crystal & space group & case & method & remark & result & lab value \\
\hline
trigonal hafnium(IV) telluride (HfTe$_{2}$) & P$\bar{3}$m1 & - & PBEsol & without LO-TO splitting & maximum zone-center phonon frequency (no LO-TO splitting) 183 cm⁻¹ & - \\
tetragonal Fe$_{2}$InTi & P4/mmm & - & PBEsol & - & lowest q = 0 optical phonon frequency ν$_{opt}$ (minus sign if imaginary) 150.9 cm⁻¹ & - \\
monoclinic Hg$_{3}$Te$_{5}$Zn$_{2}$ & Cm & - & PBEsol & - & formation enthalpy -0.24 eV atom⁻¹ & - \\
hexagonal tricalcium diarsenide (Ca$_{3}$As$_{2}$) & P6$_{3}$/mmc & - & LDA & - & computed lowest direct band-gap energy E$_{dir}$ 1.451 eV & - \\
monoclinic C$_{5}$H$_{4}$O$_{3}$ & P2$_{1}$/c & under an applied pressure of 4 GPa & vdW-DF2 & doubtful & effective mass of electrons 2.57 mₑ & - \\
anti-CdI2-type dititanium monoxide & - & -2% strain applied along the [1$\bar{1}$00] axis & GFN1-xTB (tight binding) & - & V/N 12.4 A^3/atom & - \\
ZnSe & P63mc & - & GW (G₀W₀@PBE) & - & computed E$_{gap}$ 2.41 eV & ZnSe (sphalerite, F-43m): band gap = 2.58 eV (at Γ) \\
monoclinic Ag$_{2}$AsMn$_{2}$S$_{6}$ & C2/c & - & WC & - & DOS within ~0.4 eV of E$_{F}$ 0.392 states/eV per atom; spin polarization around the Fermi energy -48.57 % & - \\